Simulation summary

According to GGA-PBEsol, a (111)-oriented cubic Ca$_2$Sn surface in #225 (8.6 Å film) has an ionization potential (IP) of 3.04 eV.

At the HSE level, a (010)-oriented BaC$_2$ surface in #15 (4.7 Å film) shows a calculated direct band gap of 3.901 eV.

At the r²SCAN level, a (11-20)-oriented Mg$_2$Cd$_3$S$_3$Te$_2$ surface in #160 (8.5 Å film) shows a calculated band gap of 2.04 eV.

According to r2SCAN+rVV10, the (010) surface of Ca2HfPbO6 in P21/c (11.6 Å film) has an ionization potential (IP) of 6.48 eV.